Simulation summary

Q: What does DFT-PBE give for MgZnS2 in Cm ((001) in-plane biaxial strain of +2.4%)?
A: The average volume per atom is 22.2 Å³/atom.

Q: What does DFT-r2SCAN give for TiCoNi2Al2 in Amm2 (pressure: 12 GPa)?
A: The a-axis lattice constant is 3.992 Å, the cell parameter along the b axis is 3.982 Å, the c-axis lattice parameter is 8.752 Å, the density is 6.639 g/cm3, the nearest-neighbor distance averaged over all atoms is 2.378 Å and the minimum first-shell distance around Ni is 2.353 Å.

Task: estimate the HSEsol result for PbSnF4 in P21.
Answer: theoretical band-gap energy 4.23 eV
Experiment gives PbSnF4 (fluorite, Fm-3m) a band gap of 3.5 eV (quenched to room temperature).

Q: What does DFT (LDA) give for Ge2Al2Te5 in P-3m1 (pressure: 1 GPa) (remark: doubtful)?
A: The N(E) within ~0.2 eV of EF is 0.148 states/eV per atom.